KLi3Te2 in P4/nmm by r2SCAN => high-frequency dielectric constant ε∞ (r2SCAN) 4.31
KReO2F4 in P-421m by r2SCAN => high-frequency dielectric constant ε∞ (r2SCAN) 2.16
Li2MgSiSe4 in Pmn21 by r2SCAN => high-frequency dielectric constant ε∞ (r2SCAN) 4.48
ThIF3 in P-6m2 by r2SCAN => high-frequency dielectric constant ε∞ (r2SCAN) 3.44
Cs2Ta3I6Cl3 in R-3 by r2SCAN => high-frequency dielectric constant ε∞ (r2SCAN) 3.91
LuSbO4 in C2/c by r2SCAN => high-frequency dielectric constant ε∞ (r2SCAN) 4.17
LuYCl6 in R3 by r2SCAN => high-frequency dielectric constant ε∞ (r2SCAN) 2.70
Ba2Lu2O5 in Pbam by r2SCAN => high-frequency dielectric constant ε∞ (r2SCAN) 3.91